Compound  System  Theory  Remark  Calculated band gap (counting any defect levels) [eV]
Sc,P co-doped antipolar orthorhombic Pbca HfO2 with 9.38% Sc and 9.38% P on the cation sites  stress-free, one quasi-random Hf26Sc3P3O64 cell  HSE06 on r²SCAN+rVV10 geometries  not checked against measurements  5.49